Calculated properties

## bare ruthenium(0001), reaction Si(nPr)Cl3 → SiC3H7Cl* + Cl* + Cl* (in which further bonds part too; Si(nPr)Cl3 = trichloro(propyl)silane), supercell area of 1.01 nm²
r2SCAN+rVV10 results
Si–Cl separation at the saddle point for the bond that breaks: 2.14 Å
TS imaginary frequency (lower bound): 145 cm^-1
zero-point vibrational energy (ZPVE) correction to the transition-state energy vs separated reactants: -0.06 eV

## the gas-phase dissociative electron attachment e⁻ + Co(SiCl3)(CO) → Co(CO)⁻ + SiCl3
ωB97M-V//ωB97X-D3(BJ) results
remark: not checked against measurements; spin-contaminated
thermochemical threshold Eth(0 K): 2.51 eV

## gaseous 2,2,2-trifluoroethanol (CF3CH2OH), C atom (bonded to 2 H, O and C), free gas-phase molecule
HSE06 ΔSCF on r2SCAN+rVV10 geometries results
vacuum-referenced C 1s core-level binding energy calibrated against one experimental peak: 293.64 eV
C 1s CLS relative to C coordinated to 4 H in an isolated CH₄ molecule: 2.80 eV

## single Cu atom adsorbed on Pd(111)
transition-state theory on RPBE with PBEsol's prefactor results
remark: the same calculation in r2SCAN+rVV10 missed its lab check on barriers; the slab's magnetism may be an artefact; only a scale, as the barrier is under 3 kT
Γ_hop per path in the easiest direction at 250 °C: 2.1e+11 s⁻¹
Γ_hop per path in the easiest direction at 400 °C: 3.6e+11 s⁻¹

## LiNbO₃ (R3c), LiNbO₃ structure, (0001) biaxial tension, equal in-plane strains, zero out-of-plane normal stress
r2SCAN meta-GGA results
remark: past the first instability in r2SCAN; on a coarse k-mesh that may miss the band edges
bandgap at the r2SCAN peak stress: 3.60 eV

## a free-standing (111) film of 5 cation layers cut from polar orthorhombic (Pca21) ZrO2, polar axis c, at -1.5% biaxial strain, bare
r2SCAN+rVV10 results
remark: not checked against measurements
mean d(M–O_2c) at the P⁺ surface: 2.02 Å
⟨q_Bader⟩ of O_2c at the positive polar surface: -1.29 e
mean d(M–O_3c) at the P⁺ surface: 2.17 Å
⟨q_Bader⟩ of O_3c at the positive polar surface: -1.35 e
mean d(M–O_4c) at the P⁺ surface: 2.18 Å
⟨q_Bader⟩ of O_4c at the positive polar surface: -1.35 e

## reaction Ti(CH3CH(CH3)OH)(CH3CH(CH3)O)3(NH)* → Ti(CH3CH(CH3)O)3(NH)* + CH3CH(CH3)OH* on N/Ti-terminated TiN(100)
r2SCAN+rVV10//rev-vdW-DF2 results
remark: the same calculation in rev-vdW-DF2 missed its lab check
Ea from the adsorbed reactant: 0.46 eV

## substitutional F at the O site in amorphous InGaZnO₄, at an O site originally bonded to Ga at 1.88 Å, Zn at 2.06 Å, Ga at 2.15 Å, In at 2.18 Å, Fermi level at the conduction band minimum, against ½F2 and ½O2
HSE06 hybrid DFT results
remark: a learned potential made the glass; not checked against measurements; one site in one model; may include the glass's own relaxation; in a larger cell the conduction band may take its electrons
charged-state formation energy (q = -1): 0.76 eV

## a-Ga-Zn-O (cation ratio Ga:Zn = 1:2), Ga atom (neighbours O at 1.89, 1.96, 1.98 and 2.08 Å; H at 1.63 Å; nearest metal Ga at 2.96 Å; 1.63 Å from the defect) at an O vacancy holding one H (charge -1; as H on metal; the missing O was bonded to 1 Ga and 3 Zn; nearest metals Zn at 1.5 Å, Zn at 1.6 Å, Zn at 1.8 Å, Zn at 2.0 Å and Zn at 3.3 Å)
r2SCAN ΔSCF results
remark: not checked against measurements; a learned potential made the glass; metals trap two of the electrons, and in HSE06 such forms are almost never as stable as charge +1; without the cell's charged background, about 0.2 eV higher per unit of positive charge
XPS chemical shift ΔEb of the Ga 2p level relative to its mean in the defect-free film: 0.02 eV

## rs-GaN with 50 cation% Sc, no applied stress, one SQS realization with cell contents Ga₂₄Sc₂₄N₄₈
r2SCAN+rVV10 results
remark: this method missed its lab check
E − Ewz: 66.2 meV per formula unit

## amorphous SiO₂ with 4.1 OH per 100 Å² of surface, reaction O-H* + HfCp2Cl2 → O-Hf(C5H5)2Cl* + HCl (HfCp2Cl2 = dichlorobis(cyclopentadienyl)hafnium), cell footprint 1.45 nm², gas pressure set to 10 Pa
transition-state theory on optB88-vdW//r2SCAN+rVV10 results
remark: r2SCAN+rVV10 missed its lab check on sticking probabilities; a lower path may exist; one patch of a glass that a learned potential made; the adsorbed and transition states count from slightly different forms of the surface; the slab has a lower form
log10 of the net turnover frequency in s⁻¹ at 150 °C, neglecting competing reactions: 0.0
log10 of the net turnover frequency in s⁻¹ at 250 °C, neglecting competing reactions: 1.7
log10 of the net turnover frequency in s⁻¹ at 350 °C, neglecting competing reactions: 1.1
log10 of the net turnover frequency in s⁻¹ at 450 °C, neglecting competing reactions: 0.5

## nitrogen incorporated in place of oxygen in an amorphous Ga-Zn-O network (Ga-to-Zn ratio of 1 to 1), at the oxygen site bound to gallium at 1.83 and 1.84 Å and to zinc at 1.98 Å before defect formation
r2SCAN meta-GGA results
remark: a learned potential made the glass; not checked against measurements, and a related check on crystals missed; a single hole may be bound too weakly; one site in one model
(0/-) charge transition level below the CBM: 1.00 eV
acceptor ionization energy (0/-): 0.85 eV